DFT results

Crystal	Symmetry	Case	Functional	Remark	Result
Bi6Sr4O19	I23	nickel interstitial (Ni_{i})	DFT-r2SCAN	with one Bi atom pushed out of its site	volume change on inserting one Ni atom 2.9 Å^3
Ni8Co3	C2/m	(31-2)-oriented surface	DFT-r2SCAN	-	specific surface energy 2.2 J m-2
AlZnHf	Imma	-	DFT-r2SCAN	-	volume 16 Å³ per atom
tricadmium silicate (Cd3SiO5)	P4/nmm	(101)-oriented surface	band alignment (HSE06, as a correction to r2SCAN+rVV10)	-	HER driving force of conduction-band electrons at pH 7 from HSE06 -0.36 eV; band-edge overpotential for oxygen evolution χ(O₂) at pH 7 (HSE06) 1.68 eV; lower of the HER and OER driving forces at pH 7 for the most stable facet (HSE06) -0.36 eV
Pb2Rb2Te3	Pnma	-	DFT-HSE06	-	calculated lowest direct bandgap 1.66 eV; calculated Eg^SOC 1.11 eV
CaNiGe2	Cmcm	(110) surface	RPBE	-	RPBE adsorption energy of H 0.06 eV; RPBE adsorption energy of S -1.544 eV; ΔE_H* − ΔE_S* (RPBE) 1.60 eV
pyrochlore dysprosium stannate	-	-	DFT-r2SCAN	4f moments left out	net magnetization 0.0 μ_B/atom
Ru19Sc5P12	P-62m	-	DFT-r2SCAN	-	formation energy per atom -0.9 eV per atom